Simulation summary

At the DFT (PBEsol) level, BiGa₂SbS₄ (space group P2, monoclinic) (remark: doubtful: the cell and its end members may not have kept one structure) shows a formation energy referenced to the P2/c phases of GaBiS₂ and GaSbS₂ of -0.919 meV per atom.